DFT results

When wet-chemical Si-Si bond oxidation by aqueous peracetic acid in a Si(SiH3)2(OH)-SiH3 cluster representing silicon (1 M etchant, +3 explicit H2O, multi-step oxidation) is calculated with r2SCAN-D4/SMD//B3LYP-D4 (remark: this method missed its lab check; the change with temperature is unreliable), the base-10 logarithm of the per-bond Eyring rate in s⁻¹ at 80 °C and an etchant concentration of 1 mol L⁻¹ is -0.4.
We ran r2SCAN-D4//ωB97X-D3(BJ) on the gas-phase dissociative ionization e⁻ + BCl2(NHtBu) → BCl2 + NHtBu⁺ (rearranged) + 2 e⁻ (remark: not checked against measurements) and found that its thermochemical threshold Eth(0 K) is 10.21 eV.
We ran r2SCAN+rVV10 on the reaction Si2H6(g) → SiH3* + SiH3* (dissociative adsorption) at the two atoms of one dimer (bare Ge and bare Ge) on otherwise H-covered Si0.75Ge0.25(001)-2×1, strained to the lattice of Si (−1.0%) (2.36 nm² cell) (remark: not checked against measurements; one random arrangement of the alloy) and found that its binding energy before reaction (negative if bound) is -0.43 eV and its reaction energy with the separated reactants as the zero of energy, to the product is -2.22 eV.
We ran hybrid DFT (HSE06) on interstitial aluminum (Al_i) in zinc blende gallium arsenide (F-43m) (remark: a lower state may be missing; this method missed its lab check) and found that its lowest stable net charge is 0.00 e.
We ran TASK on r2SCAN geometries on GaN in the P63mc structure containing 6.1×10²⁰ tellurium impurities per cubic centimeter on 1.39% of the nitrogen lattice positions (periodic neutral impurities, r2SCAN lattice of the undoped host, spin-orbit coupling neglected) (remark: not checked against measurements) and found that its rms electron–defect scattering matrix element of the dopant multiplied by supercell volume Ω, for q = 0.40 Å⁻¹ at 0.65 eV from the conduction band edge is 130 eV Å³.
We ran r2SCAN+rVV10 on W_2/SiO2(101) (α-cristobalite, 4.9 NH2 nm⁻²) (remark: the surface is metastable, as it has a lower form; this method missed its lab check; reactions weren't searched for, so a lower one may exist) and found that its relative energy of the surface-bond-cleaving geometry versus the lowest-lying intact geometry is -1.41 eV.
When monoclinic (P21/c) HfO2 with Gd on 6.25% of the cation sites, Ti on 3.12% of the cation sites and compensating vacancies on 1.56% of the O sites (stress-free, one quasi-random Hf29Gd2TiO63 cell) is calculated with r2SCAN+rVV10, the ⟨ε^S⟩, static relative permittivity is 17.5, the smallest principal static relative permittivity, strain-clamped is 14.9, the ε2^S (static, ε1^S ≤ ε2^S ≤ ε3^S, principal values) is 18.1 and the largest principal static relative permittivity ε^S is 19.7.
When W on In's site next to a vacancy of Ga in InGaZnO4 (P2/m) (Ga and Zn ordered in rows, charge +1, spin 1/2, on the In site with 6 O at a mean 2.19 Å, about C1 symmetry, nucleus: Zn with 4 O at 1.95 to 2.00 Å, 1.96 Å from the atom with the most spin) is calculated with hybrid DFT (HSE06) (remark: not fully relaxed), the ⁶⁷Zn quadrupolar coupling constant CQ is -8.33 MHz, the EFG asymmetry parameter η is 0.88, the net spin within the atom's Voronoi cell is 0.009 electrons, the s-orbital spin population in the atom's PAW sphere is -0.005 electrons, the Np↑ − Np↓ in the atom's PAW sphere is -0.005 electrons and the d-orbital spin population in the atom's PAW sphere is 0.017 electrons.
We ran CCSD(T)//ωB97X-D3(BJ) on gaseous MoMeCl3 (name: trichloro(methyl)molybdenum) (remark: not checked against measurements) and found that its VIE is 8.56 eV, its IE_ad is 8.43 eV, its vertical EA is 1.58 eV, its adiabatic electron affinity is 2.38 eV and its anion vertical detachment energy is 3.02 eV.
We ran r2SCAN+rVV10 on (Al, W)-codoped t-Hf0.5Zr0.5O2 (P42/nmc) with dopants on 12.5% and 6.25% of cation sites, respectively (no applied stress, one SQS realization with cell contents Hf13Zr13Al4W2O64) (remark: not checked against measurements; the tetragonal cell is distorted, and is tetragonal only on average) and found that its bulk modulus K (VRH) is 183 GPa and its shear modulus (Voigt–Reuss–Hill average) is 64 GPa.
When F⁺ formation from LuF⁺ by Lu loss in the gas phase is calculated with ωB97M-V//ωB97X-D3(BJ) (remark: not checked against measurements; includes a large, rough spin-orbit shift; an atom's spin-orbit lowering may be too small), the dissociation energy (T = 0 K) is 17.49 eV.
When Cu_Rh at the (111) CTB in Rh (rhodium) (Fm-3m) is calculated with DFT (r2SCAN) (remark: not checked against measurements), the ΔE_seg (site adjacent to the fault plane, nearest position, negative = segregation favored) is -0.076 eV.